Ga2Te2S (No. 9)
functional: WC
remark: doubtful: it includes the strain energy of another functional's geometry
energy of mixing from Ga2S3 and Ga2Te3 in the I41md structure: -23.27 meV/atom